Computed values

formula  case  theory  remark  result
amorphous oxide with a metal composition of In:Ga:Zn = 1:3:2  O atom (of a hydroxyl; neighbours Zn at 1.98 Å (which has 5 O), In at 2.15 Å (6 O); H at 0.982 Å; 0.98 Å from the defect) at interstitial H (charge -1; as a hydroxyl; nearest metals Zn at 2.4 Å, In at 2.7 Å, In at 2.8 Å, Ga at 2.8 Å and Ga at 3.0 Å)  r²SCAN  not checked against measurements; a learned potential made the glass; it may ionize in a larger cell; metals trap two of the electrons, and in HSE06 such forms are almost never as stable as charge +1; without the cell's charged background, about 0.2 eV higher per unit of positive charge; with the core hole its sign may differ  initial-state O 1s binding-energy shift (relative to its element's mean in the defect-free film) 0.14 eV; initial-state O 1s binding-energy shift (relative to the same atom without the defect) 0.80 eV
O vacancy near the amorphous ZrO2/amorphous SiO2 interface  2.0 Å into the amorphous ZrO2 from interface 1, total charge +1, reaction: H in the O vacancy → the vacancy + H on a nearby anion  r²SCAN  one path at one site in one model; the products have a lower arrangement; only H's modes are counted; not checked against measurements  zero-point correction to the forward barrier (with hydrogen) -0.061 eV; zero-point correction to the forward barrier (with deuterium) -0.043 eV; zero-point correction to the reverse barrier (with hydrogen) -0.185 eV; zero-point correction to the reverse barrier (with deuterium) -0.131 eV; zero-point correction to the reaction energy (with hydrogen) 0.124 eV; zero-point correction to the reaction energy (with deuterium) 0.088 eV
gas-phase reaction TaCl4(NHEt) → TaCl4(NH2) + C2H4  -  ωB97M-V//PBE0-D3(BJ) in PySCF  not checked against measurements  reaction enthalpy at 298 K 74.0 kJ/mol
gas-phase dissociative electron attachment e⁻ + HiPr-amd → (CH3)2CHNC(CH3)NH + iPr⁻  parent molecule: N,N'-diisopropylacetamidine  B2GP-PLYP-D3(BJ)//ωB97X-D3(BJ)  not checked against measurements  thermochemical threshold energy at 0 K 3.78 eV